{"compound": "orthorhombic AgVO3·H2O", "space_group": "Pnma", "system": "Si on the vanadium site, in the growth environment that most promotes this defect", "method": "r²SCAN+rVV10 with HSE06 band edges", "remark": "further charges may be stable", "defect formation energy at mid-gap [eV]": 1.67}
{"compound": "tetragonal Ti2FeNi9", "space_group": "P4/mmm", "method": "r²SCAN + spin-orbit coupling", "MAE density [MJ/m³]": -0.060, "magnetocrystalline anisotropy energy [meV per magnetic atom]": -0.025}
{"compound": "wolframite indium niobate", "system": "vanadium on the Nb site, in the growth environment that most promotes this defect", "method": "r²SCAN with HSE06 band edges", "defect formation energy at mid-gap [eV]": 0.51}
{"compound": "a-Sb17Se83", "method": "r²SCAN+rVV10", "remark": "this method failed its lab check; its conductivities tend to be low", "Allen–Feldman (AF) thermal conductivity at room temperature [W/(m·K)]": 0.124}
{"compound": "WSe2/PbBi2Te4 vdW heterojunction", "method": "HSE06 with a spin-orbit shift", "theoretical band gap of PbBi2Te4 [eV]": 0.449, "theoretical band gap of WSe2 [eV]": 1.720}
{"compound": "MoTe2", "space_group": "P-6m2", "method": "r²SCAN + spin-orbit coupling", "remark": "The undoped crystal's own electrons and holes change the coefficient by 10 μV/K or more up to 10¹⁹ per cm³ at 900 K, and the second set's often at heavier doping and lower temperature too. Those values hang on the gap, and on giving electrons and holes the same relaxation time. r2SCAN usually makes a gap too narrow. HSE06 gives these bands a gap of 1.17 eV", "Seebeck tensor component S_cc at 600 K without doping [μV K⁻¹]": -849, "Seebeck tensor component S_cc at 900 K without doping [μV K⁻¹]": -645}
{"compound": "hexagonal TaIr3", "space_group": "P6_3/mmc", "method": "r2SCAN meta-GGA", "magnitude of the Ir quadrupole coupling constant [MHz]": 233, "highest ν_NQR(Ir) [MHz]": 121}
{"compound": "trigonal AgCuMgF6", "space_group": "P-31c", "system": "for T = 300 K", "method": "r2SCAN meta-GGA", "κ_ph ∥ a [W/(m·K)]": 2.9, "κ_ph ∥ b [W/(m·K)]": 2.9, "κ_lat (c axis) [W/(m·K)]": 1.6}
{"compound": "rhombohedral Zr3Fe8In", "space_group": "R3m", "method": "r²SCAN + spin-orbit coupling", "MAE density [MJ/m³]": -0.36, "magnetocrystalline anisotropy energy [meV per magnetic atom]": -0.049}
{"compound": "Cu5Pt23W8Zr64 metallic glass", "method": "r2SCAN meta-GGA", "remark": "a learned potential made the glass", "Young's modulus (Y) [GPa]": 72.772}
{"compound": "YZr2Pb", "space_group": "Cmcm", "method": "r2SCAN meta-GGA", "number of interstitial electrons per formula unit": 0.06}
{"compound": "FeNi6Ag", "space_group": "P4/mmm", "method": "r²SCAN + spin-orbit coupling", "orbital moment per Fe atom (M ∥ c) [Bohr magnetons]": 0.054, "Fe orbital magnetic moment (spin quantization axis along a) [Bohr magnetons]": 0.050}
{"compound": "NiNb3S6", "space_group": "P6322", "system": "neutral Nb vacancy, site 2a at 0 0 0, Nb-rich", "method": "r2SCAN meta-GGA", "formation energy before geometry optimization [eV]": 5.36}
{"compound": "TaCoRuPt", "space_group": "Pmmm", "method": "r2SCAN meta-GGA", "V_zz(Pt) [×10²¹ V/m²]": 14.5, "η_Q(Pt)": 0.24}
{"compound": "LiTl3Np2S6", "space_group": "C2/m", "method": "r²SCAN+rVV10", "formation energy per atom [eV per atom]": -1.31}
{"compound": "Sr5Si2N6", "space_group": "C2/c", "method": "r²SCAN + spin-orbit coupling", "900 K conductivity-to-relaxation-time ratio (undoped) [×10¹⁸ per Ω m s]": 6.8e-05}
{"compound": "orthorhombic HfZrCo", "space_group": "Fmmm", "method": "r²SCAN + spin-orbit coupling", "MAE density [MJ/m³]": 0.19, "magnetocrystalline anisotropy energy [meV per magnetic atom]": 0.066}
{"compound": "monoclinic Ba2Mg2Sb3", "space_group": "C2/m", "method": "HSE06 + spin-orbit coupling", "intrinsic σ/τ along the most conductive axis at room temperature [×10¹⁸ per Ω m s]": 1.3e-05, "second-largest principal value of intrinsic σ/τ at room temperature [×10¹⁸ per Ω m s]": 6.7e-06, "lowest principal conductivity over scattering time at room temperature without doping [×10¹⁸ per Ω m s]": 1.2e-06}
{"compound": "monoclinic La2O(CN2)2", "space_group": "C2/c", "method": "GW (G0W0@r²SCAN)", "theoretical minimum direct band gap [eV]": 5.47, "bandgap calculated with spin–orbit coupling (SOC) [eV]": 5.23, "theoretical direct gap E_g,dir with spin-orbit coupling included [eV]": 5.47}
{"compound": "rhombohedral TlDyS2", "space_group": "R-3m", "system": "n-type carriers", "method": "HSE06 hybrid DFT", "thermoelectric power at 600 K and a carrier density of 1e+18 cm⁻³ [μV K⁻¹]": -679, "thermoelectric power at 600 K and a carrier density of 1e+19 cm⁻³ [μV K⁻¹]": -481, "thermoelectric power at 600 K and a carrier density of 1e+20 cm⁻³ [μV K⁻¹]": -285, "thermoelectric power at 600 K and a carrier density of 1e+21 cm⁻³ [μV K⁻¹]": -118}
{"compound": "Ba3Ru2IrO9", "space_group": "R-3m", "system": "193Ir Mössbauer spectrum", "method": "r2SCAN meta-GGA", "Ir quadrupole splitting [mm/s]": 3.14, "V_zz(Ir) [×10²¹ V/m²]": 20.4, "η_Q(Ir)": 0.00}
{"compound": "tetragonal Nb3Au2", "space_group": "I4/mmm", "system": "neutral Nb vacancy, 4e (0, 0, 0.4), Nb-rich environment", "method": "r2SCAN meta-GGA", "remark": "ends as Au on Nb's site beside a vacancy of Au", "defect formation energy [eV]": 2.27}
{"compound": "NH4PH2Se2", "space_group": "Cmme", "method": "r²SCAN+rVV10 shifted to the HSE06 gap", "Abbe's number": 10}
{"compound": "rhombohedral NiIr3B3", "space_group": "R-3", "method": "r2SCAN meta-GGA", "magnitude of the Ir quadrupole coupling constant [MHz]": 283, "highest ν_NQR(Ir) [MHz]": 158}